Calculated properties

gaseous W(CO)4(PMe3)⁺ (doublet, cation of: tetracarbonyl(trimethylphosphine)tungsten) was studied in ωB97X-D3(BJ), where its highest Hirshfeld spin density on any one CO ligand equals 0.18 and its Hirshfeld ρ_spin(PMe3) equals 0.04.

initially bare 4H-SiC(11-20), after adsorbing 7.5 S per nm² (1.07 nm² cell) was studied in r²SCAN+rVV10 (remark: from a provisional projection), where its ⟨ICOHP⟩_S–Si for added S bonded to 1 C and 1 Si equals -4.67 eV, its average S–Si bond order (ICOBI) for added S coordinated to 1 C and 1 Si equals 0.72, its mean ICOHP(S–C) for added S with 1 C and 1 Si neighbours equals -7.10 eV and its mean S-C bond order ICOBI for added S bonded to 1 C and 1 Si equals 0.96.

(101) cleavage of tin(IV) oxide (P4_2/mnm, No. 136) (rutile form, two oxygen-terminated surfaces, layer spacing at the cut 1.03 Å before cleavage) was studied in r2SCAN (remark: on a k-mesh that may miss the band edges), where its calculated E_g (rigid opening δ = 0.15 Å) equals 1.56 eV, its calculated E_g (rigid opening δ = 0.3 Å) equals 1.34 eV, its calculated E_g (rigid opening δ = 0.45 Å) equals 1.12 eV, its calculated E_g (rigid opening δ = 0.6 Å) equals 0.93 eV, its calculated E_g (rigid opening δ = 0.8 Å) equals 0.76 eV and its calculated E_g (rigid opening δ = 1.05 Å) equals 0.65 eV.

An O atom (bonded to 2 Ga and 1 Zn at 1.83 to 2.02 Å) in amorphous Ga-Zn-O with Ga:Zn = 2:1 (non-defective cell, melt-quench realization 6) was studied in r²SCAN with semicore states (remark: such values missed their lab check; a learned potential made the glass), where its ¹⁷O QCC (C_Q) equals 6.20 MHz.

A niobium interstitial defect in tantalum(IV) carbide (Fm-3m, No. 225) was studied in PBEsol on r²SCAN geometries (remark: not checked against measurements), where its solution energy of Nb relative to bulk Nb equals 11.87 eV.

BeSe (F-43m) (in shear on (111) along [1-10], other stresses relaxed) was studied in PBEsol, where its true shear stress at a shear strain of 1.4% equals 0.63 GPa, its true shear stress at a shear strain of 3.5% equals 1.56 GPa, its true shear stress at a shear strain of 7% equals 3.06 GPa, its true shear stress at a shear strain of 10.5% equals 4.44 GPa, its true shear stress at a shear strain of 14% equals 5.68 GPa and its true shear stress at a shear strain of 17.5% equals 6.73 GPa.

Within PBEsol on r²SCAN geometries, beryllium diffusion by exchange with a vacancy in nickel monosilicide (Pnma, No. 62) (substitutional on the Si site, paired with a Si vacancy, b < a < c setting) (remark: not checked against measurements; activation energies built on it missed their lab check) is found to have a migration energy along [010] of 1.05 eV, an upper limit on the migration energy for diffusion in all three dimensions of 1.58 eV and a highest saddle-point energy for solute jumps, relative to the most stable solute–vacancy pair of 1.05 eV.

gaseous LaOF (name: fluorooxolanthanum) was studied in binary-encounter-Bethe (BEB) theory on G0W0 levels//ωB97X-D3(BJ) (remark: not checked against measurements), where its maximum total ionisation cross section by electron impact equals 9.54 Å² and its electron energy at the peak of the ionisation cross section equals 82 eV.

Within r²SCAN+rVV10 on rescaled r²SCAN geometries, the bound B–vacancy pair, with the vacancy on the N site, in tantalum heminitride (P-31m, No. 162) (lowest-energy N site, B with 6 Ta neighbours, incl. vacancy formation energy, μ(B) from α-B (rhombohedral), μ(N) from elemental N) (remark: not checked against measurements) is found to have a heat of solution without zero-point correction of 1.42 eV.

Within r²SCAN with a full core hole, an O atom (neighbours Ga at 1.89 Å (which has 4 O), Zn at 1.89 Å (3 O), Zn at 2.01 Å (4 O), Zn at 2.06 Å (4 O)) in amorphous Ga-Zn oxide (Ga:Zn = 1:5) (defect-free, quenched sample 2, 1 eV broadening, energy scale calibrated to ZnO's measured peak) (remark: not checked against measurements; a learned potential made the glass) is found to have an O K-edge absorption cross section at the 1st of 3 peaks of 1.08 Mb, an oxygen K-edge photoabsorption cross section at peak 2 of 3 of 1.04 Mb and an O K-edge absorption cross section at the 3rd of 3 peaks of 0.61 Mb.

Within r²SCAN+rVV10, a single Cr atom adsorbed on Rh(111) (remark: this method missed its lab check on barriers; functionals disagree on its spin; the slab's magnetism may be an artefact) is found to have a lowest hopping diffusion barrier of 0.105 eV.

Within rev-vdW-DF2, the TiO(CH3CH(CH3)O)3 surface species on (100)-oriented, N/Ti-terminated TiN is found to have a total net Bader charge summed over the adsorbate atoms of -1.14 e, an adsorbate-induced work function change, one adsorbate per 1.34 nm² of -0.20 eV and a maximum harmonic vibrational wavenumber of the adsorbate of 3030 cm-1.

O* on Si-terminated PtSi(011) (b < a < c) pre-covered with 15.8 Si nm⁻² (in-plane cell area 1.58 nm²) was studied in rev-vdW-DF2 (remark: this method missed its lab check on clean surfaces; the surface itself rearranges; the search may have missed a lower arrangement of the layer), where its adsorption energy difference from the bare surface (positive if weaker) equals -0.62 eV.

The reaction O-H* + SiH2(NHtBu)2 → O-SiH2(NHtBu)* + tBuNH2 (first ligand exchange) on hydroxylated monoclinic HfO2(-111), with 2.3 terminal OH and 2.3 bridging OH per nm² (1.31 nm² cell) was studied in rev-vdW-DF2//r²SCAN+rVV10 (remark: r2SCAN+rVV10 missed its lab check on barriers; a more strongly bound state lies off this path; the gas binds more strongly elsewhere, from where a barrier would be higher; the saddle may be that of another motion), where its E_a (largest rise from a local minimum to a saddle point) equals 0.37 eV.

Within r²SCAN ΔSCF on r²SCAN+rVV10 geometries, a Si atom (in C4H12NO3Si; bonded to H, O and N, and to O of the surface) of the adsorbed product of the step O-SiH2(NEt2)* + O3 → O-SiH(NEt2)(OOOH)* (earlier: SiH2(NEt2)2 binds at O-H and loses NEt2 as HNEt2) on α-cristobalite SiO2(101) with 4.9 single silanols per nm² (coverage 0.61 per nm²) (remark: its lab check passed, but had no case like this; the product may have lower forms) is found to have a Si 2p3/2 binding energy (referenced to the vacuum level of the adsorbate-free surface, calibrated to one measured line) of 107.88 eV, a Si 2p3/2 CLS relative to the substrate component of -0.77 eV, a Si 2p3/2 initial-state shift vs. the substrate line of -0.53 eV and a final-state contribution to the Si 2p3/2 core-level shift relative to the substrate peak of -0.24 eV.

An N atom (bonded to H, and to Si of the surface) of intact adsorbed NH on Si0.5Ge0.5(100)-(2×1), with one H on each dimer atom (coverage 0.82 per nm²) was studied in HSE06 ΔSCF on r²SCAN+rVV10 geometries (remark: not checked against measurements; one random arrangement of the alloy; at best metastable, as a reacted form is lower; a bond of the surface opens), where its N 1s BE shift from N with 3 bonded H neighbors in NH3 vapor equals -5.00 eV.

Within TASK on r²SCAN+rVV10 geometries, the short-circuited W(110)/Pca2_1-ZrO2(001)/W(110) heterostructure (8 cation planes thick, bcc W strained to fit the film, abrupt single-domain model, polarization counted from cubic fluorite, with 1 O added for each outermost cation at its top interface, polarized away from the top interface) (remark: not checked against measurements) is found to have an E_z in the film (+z along the out-of-plane polarization) of -0.2 MV/cm.

Within rev-vdW-DF2, the reaction Al(CH3)* → Al* + CH3* on Al/Rh-terminated RhAl(110) precovered with 4.0 Cl per nm² (in-plane cell area 1.01 nm²) (remark: this method missed its lab check on clean surfaces' barriers; the layer rearranges into a higher form than its reference, and a lower one may exist; an adsorbed state may be short-lived; the barrier may be too high, as the path starts above the reactants' lowest state) is found to have a reverse E_a relative to isolated adsorbed products of 0.34 eV.

Within r²SCAN+rVV10, initially bare ZrN(100), after adsorbing 1.2 Br per nm² (0.84 nm² cell) is found to have a number of broken back bonds per cell of 0.

The reaction O-H* + SiH2Cl2 → O-SiH2Cl* + HCl (first ligand exchange) on chlorinated α-Al2O3(0001) (5.1 nm⁻² terminal Cl, 5.1 nm⁻² bridging OH) (in-plane supercell area of 1.37 nm²) was studied in transition-state theory on rev-vdW-DF2//r²SCAN+rVV10 (remark: r2SCAN+rVV10 missed its lab check on barriers), where its base-10 logarithm of the forward reaction rate constant (s⁻¹) from the adsorbed complex at 300 °C equals -5.7 and its base-10 logarithm of the forward reaction rate constant (s⁻¹) from the adsorbed complex at 400 °C equals -3.2.

A C atom (in C4CoO4; bonded to O and Co, and to Co and Si of the surface) of reacted Co2(CO)8 (split into 2 × C4CoO4 (on Co and Si)) on clean Si-Co-Si trilayer-terminated CoSi2(111) (adsorbed at a surface density of 0.91 × 10¹⁴ per cm²) was studied in PBEsol ΔSCF on r²SCAN+rVV10 geometries (remark: not checked against measurements; other products may be lower), where its core-level C 1s binding-energy shift (relative to C bonded to O and Co in gaseous Co2(CO)8, a mean over 6 such atoms, after adding the adsorbate-free surface's work function) equals -2.94 eV.

An O atom (bonded to 1 In and 2 Ga at 1.83 to 2.17 Å) in amorphous In-Ga-Zn-O (In:Ga:Zn = 3:2:1) (non-defective cell, melt-quench realization 7) was studied in r²SCAN with semicore states (remark: such values missed their lab check; a learned potential made the glass), where its ¹⁷O QCC (C_Q) equals 4.52 MHz.

Chromium on a lattice site in diamond-cubic germanium (at the measured lattice, charge 0, spin 1, about Td symmetry, nucleus: Ge with 4 Ge at 2.45 Å, 7.97 Å from the atom with the most spin, mean of 12 alike) was studied in HSE06 (remark: may be spin-contaminated; the isotropic part lacks core polarization), where its ⁷³Ge hyperfine principal value A_1 (ordered by increasing magnitude) equals 0.86 MHz, its intermediate-magnitude principal value of the ⁷³Ge hyperfine tensor equals 0.86 MHz and its ⁷³Ge A-tensor eigenvalue of largest magnitude equals 1.68 MHz.

A free-standing 1.42 nm thick (100) film of Mo3Al (Pm-3n) (11 atomic layers, both faces Al/Mo-terminated) was studied in r2SCAN, where its N(E_F) equals 0.525 states/(eV atom).

Within r²SCAN+rVV10, the band of the torsion of OH bonded to Ga (mixed with the bend of OH bonded to In and Zr; 2 modes per cell) at the reacting site after the step O-ZrCl3* + H2O → O-ZrCl2(OH)* + HCl (earlier: ZrCl4 binds at O-H and loses Cl as HCl) on amorphous InGaZnO4 surface carrying 6.9 × 10¹⁴ OH/cm² (in-plane cell area of 1.2 nm²) (remark: not checked against measurements; one small patch, and a learned potential made the glass; other bonds also changed, which the equation doesn't show; the product may have lower forms) is found to have an IR intensity per cell with the field normal to the surface of 36 km/mol.

A hydroxyl's O at interstitial H (charge +1) in amorphous In-Ga-Zn-O (In:Ga:Zn = 1:1:2) was studied in HSE06 ΔSCF on r²SCAN geometries (remark: a learned potential made the glass; without the cell's charged background, about 0.2 eV higher per unit of positive charge; some sites include a lasting rearrangement of the glass), where its average O 1s binding energy shift of the 3 O atoms coordinated by 1 In, 1 Ga and 1 Zn, with respect to the O average in the defect-free film equals 1.93 eV, its O 1s core-level binding energy shift relative to the O average in the defect-free film, averaged over the 9 sites bonded to 1 In and 2 Zn equals 1.54 eV and its O 1s BE shift vs. the defect-free film's O mean (average of the 3 sites with 3 Zn as bonded neighbors) equals 1.48 eV.

the aqueous cleavage of the Si-O bond of Si(OH)F2-OH by F⁻ (3 further explicit waters, etchant at 1 mol/L, associative path) was studied in DLPNO-CCSD(T)/CBS//B3LYP-D4 plus ωB97M-V/SMD solvation (remark: this method missed its lab check; the change with temperature is unreliable), where its log10 k (Eyring, per bond, k in s⁻¹, 80 °C, 1 M etchant) equals -0.1.

gaseous Zr(PH2)Cl3 was studied in ωB97X-D3(BJ), where its electric dipole magnitude equals 0.44 D.

gaseous Si(NH2)4 (name: tetraaminosilane) was studied in G0W0@ωB97X-D3(BJ)//ωB97X-D3(BJ), where its negative of the energy of occupied level 1 relative to vacuum, counted from the highest, degenerate levels grouped equals 9.4 eV, its negative of the energy of occupied level 2 relative to vacuum, counted from the highest, degenerate levels grouped equals 10.2 eV, its negative of the energy of occupied level 3 relative to vacuum, counted from the highest, degenerate levels grouped equals 11.1 eV, its negative of the energy of occupied level 4 relative to vacuum, counted from the highest, degenerate levels grouped equals 13.4 eV, its negative of the energy of occupied level 5 relative to vacuum, counted from the highest, degenerate levels grouped equals 14.1 eV and its negative of the energy of occupied level 6 relative to vacuum, counted from the highest, degenerate levels grouped equals 15.8 eV.

Within r²SCAN+rVV10, the band of the Al-O stretch of O bonded to Al, C and two Mo (mixed with the rock of CH3 bonded to C; skeletal bend at Mo bonded to Al, 10 Mo and O; the lower in wavenumber of 2 such; one mode per cell) at the reacting site after the step AlMe2(OiPr) → AlMe(OiPr)* + Me* on Mo(110) (clean) (in-plane cell area of 1.1 nm²) (remark: the product may have lower forms) is found to have an average length of the stretching bonds of 1.867 angstrom, a bond-parallel Cartesian force constant k_∥ between the two bonded atoms of 7.9 eV/Å² and a contrib. of named motion to band of 28 %.

Within rev-vdW-DF2, H adatom on Ir(211) with 2.2 MeCp per nm² preadsorbed (in-plane cell area 1.82 nm²) (remark: this method missed its lab check on clean surfaces) is found to have a ΔE_f (vs. H2(g)) of -0.57 eV.

The ligand transfer F* + SiHCl3 → Cl* + SiHFCl2, which hands Cl to a top Zn atom (originally bonded to 4 F and 1 O) on F-terminated wurtzite ZnO(10-10) with 11.9 F/nm² (surface area of 1.34 nm² per cell) was studied in RPBE//r²SCAN+rVV10 (remark: not checked against measurements; the ligand ends on another atom; the surface is metastable, as it has a lower form), where its ΔE_rxn (separated reactants → separated products) equals -0.80 eV.